Computed values

[DFT (r2SCAN)] Li2ZnMo2N4 [R-3m]: volume per atom = 9.2 Å3/atom